DFT results

PBEsol ΔSCF on r²SCAN geometries predicts that a Ti atom (bonded to 5 O at 1.80 to 2.22 Å and 1 N at 2.29 Å; 3.4 Å from the defect's centre; 2.1 Å into the amorphous HfO2 from the electrode's outer plane) at Cl on N's site (in the electrode's outer plane) in a stack of a-HfO2 between two TiN(001) contacts (5.2 extra O/nm²) (remark: atoms' shifts narrowly missed their lab check; one small model of the interface; the stack has a lower, rebuilt form; includes a wider rearrangement of the stack; atoms move off their sites; a final state screened by an electron from the metal, up to 1 eV under the poorly screened one) has a Ti 2p binding energy shift with respect to the same atom without the defect of 0.65 eV, a Ti 2p initial-state shift referenced to the same atom without the defect of 0.58 eV and a final-state term of ΔE_B(Ti 2p) relative to the same atom in the defect-free model of 0.07 eV.